{"compound": "ordered Hf0.5Zr0.5O2", "space_group": "Pc, No. 7", "system": "vacancy-Al pair (v_O–Al_Zr), atomically ordered alloy, global-minimum geometry for each charge state q", "method": "DFT-r2SCAN", "remark": "the supercell may bias an open shell's anisotropy; not checked against measurements", "lowest eigenvalue of the elastic dipole tensor in charge state 0 (positive for lattice expansion) [eV]": -17.8, "second-largest principal component of the elastic dipole tensor for charge state 0 (positive if the defect expands the lattice) [eV]": -11.2, "P_1 in the 0 charge state (elastic dipole principal values ordered P_1 ≥ P_2 ≥ P_3, positive for dilatation of the crystal) [eV]": -1.8}
{"compound": "amorphous-phase TiO2", "system": "reaction Ti-O + H2 → Ti-H + H-O of one molecule with one Ti-O bond, at one representative 2.22 Å Ti–O bond, attacked Ti coordinated by 6 O, leaving O by 4 Ti at 101°, 109° and 141° to that bond", "method": "r2SCAN+rVV10", "remark": "barely checked against measurements; a learned potential made the glass; other bonds change too; probably about 0.2 eV too low, to judge by coupled cluster on molecules; the search is unsure in glasses with a metal; reducing the cations instead may be far more favourable; includes a lasting rearrangement of the glass", "saddle-point energy (isolated molecule + pristine glass taken as zero) [eV]": 2.01}